Computed values

With PBEsol ΔSCF on r2SCAN+rVV10 geometries, we obtain for a surface W atom (bonded to 10 W, and to Cl of the adsorbate; level with the adsorbate-free surface's top heavy atom; one of 4 alike) beside reacted TiCl4 (split into Cl2Ti (on W) and 2 × Cl (on W)) on adsorbate-free W (110) facet (surface concentration Γ = 0.88 nm⁻²) (remark: its lab check passed, but had no case like this; other products may be lower) a W 4f7/2 binding energy (referenced to the Fermi level, calibrated to one measured line) of 31.23 eV and a XPS chemical shift of W 4f7/2 from the substrate component of -0.16 eV.